Computed values

When Fe2Rh3Pt2Ni (Pmm2, No. 25) (at the lattice parameters of Fe2Co3Pt2Ni) is calculated with PBEsol, the magnetic moment per atom is 0.59 Bohr magnetons per atom.
When WPdNi2Ge2 (P4mm, No. 99) (shear strain of +3.38% between the [110] and [001] directions) is calculated with optPBE-vdW, the density of states within about 0.2 eV of the Fermi energy is 0.766 states/eV per atom.
We ran PBEsol on BeMg2SeTe2 (Imm2, No. 44) (biaxially strained by +2.4% in the (010) plane) and found that its strong-absorption onset (α = 10 μm⁻¹) is 3.306 eV, its reflectance at 589 nm is 23.57 %, its refractive index at a wavelength of 589 nm is 2.885, its optical constant k at λ = 589 nm is 0.073, its refractive index at a wavelength of 193 nm is 1.483 and its optical constant k at λ = 193 nm is 2.374.
When Cs2FeSe2 (Ibam) is calculated with r²SCAN, the Debye temperature (elastic) is 125.0 K.
We ran HSE06 on La2FeGe4 (Amm2, No. 38) (remark: doubtful) and found that its V/N is 22.5 Å³/atom.
When PbHfS3 (R3c) (-2.4% biaxial strain in the (0001) plane) is calculated with B1WC, the calculated E_g (direct) is 2.052 eV.
When Mg2MoS5 (Cmcm, No. 63) (15 GPa) is calculated with PBEsol, the reflectance at 589 nm is 50.25 %, the refractive index at a wavelength of 589 nm is 2.819, the optical constant k at λ = 589 nm is 2.843, the refractive index at a wavelength of 193 nm is 2.247 and the optical constant k at λ = 193 nm is 1.797.
When Ti5Ni3 (P4/mmm) is calculated with HLE17, the density of states within about 0.2 eV of the Fermi energy is 1.271 states/eV per atom.